{"compound": "TiNiGe", "space_group": "P-6m2", "system": "fixed TiIrGe cell", "method": "r²SCAN", "mean NN distance [Å]": 2.585, "average nearest-neighbor distance at the 3-coordinate Ni site [Å]": 2.456}
{"compound": "Pd3Cd", "space_group": "P63/mmc", "method": "HISS", "average volume per atom [Å3/atom]": 16.0}